Simulation summary

* SnGe2Si5 (P1): r²SCAN unit-cell parameter a 3.982 Å, cell parameter along the b axis 6.905 Å, c-axis length 6.917 Å
* monoclinic Ti2CoIn (C2/m): PET-OMat-S (machine-learned potential) ΔEf -0.3 eV/atom
* monoclinic Ta2O5 (C2/m): RS-DDH computed bandgap energy 5.6 eV; vs experiment: Ta2O5 (phase not stated): band gap = 4.0 eV (approximate)
* Cd2STe (I-42d): mBJ computed bandgap energy 1.9 eV
* monoclinic W2Co3Pt4 (C2/m): HSE06 (remark: doubtful: the cell isn't fully relaxed) computed bandgap energy 0.0 eV
* hexagonal InVSe2 (P-6m2): r²SCAN density of states within about 0.4 eV of the Fermi energy 0.558 states/eV per atom
* monoclinic MgAg3 (C2/m), neutral Ag vacancy (V_Ag) (site 1 of 3), 32-atom simulation cell, Ag-rich chemical potentials: PBEsol E_form 1.0 eV
* trigonal MnSeTe (P3m1), atomically thin sheet, N = 3 layers: HSE06 net spin moment 1.0 μB/atom
* (1 1 0)-oriented tetragonal La3Cu surface (P4/mmm), 12.8-Å-thick slab: PBEsol work function Φ 2.9 eV
* trigonal In6N3PAs2 (P31m): PBEsol atomic volume 21 A^3/atom
* monoclinic Mg3S2Te (Cm): PET-MAD-S 1.6 (machine-learned potential) bulk modulus K 49 GPa
* rhombohedral Zr2V3Mn (R-3m), Hf at the Zr position (Hf_Zr), on 1 of 8 sublattice sites: mTASK density of states within about 0.4 eV of the Fermi energy 0.951 states/eV per atom
* tetragonal ordered Ta0.6Nb0.4 (I4/mmm), Sc at the Ta position (Sc_Ta) (next to 4 Nb and 4 Ta), on 1 of 15 sublattice sites: rev-vdW-DF2 density of states within about 0.4 eV of the Fermi energy 1.389 states/eV per atom
* Ti4Al (Imma): EAM (force field) atomic volume 17 A^3/atom
* monoclinic Cu3AgHg2Si2Se4Te4 (C2): PBEsol atomic volume 26 A^3/atom
* orthorhombic Pt3In2Sb (Cmcm): HISS computed bandgap energy 0.0 eV
* SrCuMnSe3 (Cmcm): r²SCAN ΔEf -1.1 eV/atom
* SrAu2Sn2 (P21/m): PET-OMat-S (machine-learned potential) bulk modulus K 58 GPa
* Sc4RhInGa2 (R-3m), (11-20) surface, 11.8 Å film: r²SCAN work function Φ 3.9 eV
* TaWSi, slab cut parallel to the (010) plane, thickness ≈ 9 Å, indexed as {100} in the underlying tetragonal cell: r²SCAN work function Φ 4.0 eV
* Heusler MnCo2Si (Fm-3m), Sc substituting for Co, 1 in 16: r²SCAN unit-cell parameter a 5.647 Å, average distance from the dopant site to its 8 nearest neighbors 2.564 Å, change in cell volume per atom 3.422 %
* TaAlB (Cmcm), (001) surface, 4.6 Å film: r2SCAN+SOC (remark: doubtful) density of states within about 0.2 eV of the Fermi energy 0.353 states/eV per atom
* hexagonal HoCuPb (P6_3mc): MACE-MPA-0 (machine-learned potential) ΔEf -0.4 eV/atom
* tetragonal Ga2S2Te (I4_1md): PBEsol computed largest energy gap near the Fermi level 1.996 eV, computed HOMO-LUMO energy gap ΔEHL 1.996 eV
* Sc4GeCBi (P21/m), Sb substituting for Bi, 1 in 4: HSE06 density of states within about 0.4 eV of the Fermi energy 0.500 states/eV per atom
* GeSiO4 (P-421m), neutral Si vacancy, 24-atom cell, from the pure elements: LAK (remark: doubtful: it includes the strain energy of another functional's geometry) E_form 14.9 eV
* cubic ordered Mg2Si0.25Ge0.75 (Pm-3m), neutral Ge vacancy (V_Ge), pure-element reservoirs, 24-atom supercell: r²SCAN E_form 2.9 eV
* trigonal Sr3Ga3Si2SbO14 (P321), Cd at the Ga position (Cd_Ga), 11.1% Cd-doped: HSE06 unit-cell parameter a 8.312 Å, c-axis length 5.130 Å, average distance from the dopant site to its 4 nearest neighbors 2.111 Å, change in cell volume per atom 1.281 %
* monoclinic ordered MnClBr0.5I0.5 (Cm), neutral Cl vacancy (V_Cl) (site 2 of 2), pure-element reservoirs, 24-atom supercell: r²SCAN (remark: doubtful: it includes the strain energy of another functional's geometry) E_form 4.0 eV
* monoclinic V2SeS3H2 (Pm): rev-vdW-DF2 strong-absorption edge at α = 10 × 10⁴ cm⁻¹ 1.852 eV, spectral reflectance at 589 nm 51.22 %, 589 nm refractive index 5.709, k (589 nm) 1.342, 193 nm refractive index 0.943, k (193 nm) 1.899
* rhombohedral InGa3Al3P7 (R3m), neutral Ga vacancy (V_Ga) (site 2 of 3), 42-atom host supercell: LDA maximum site-projected spin moment 0.190 μ_B
* enargite-type Cu3SbS4: OFR2 density of states within about 0.4 eV of the Fermi energy 0.263 states/eV per atom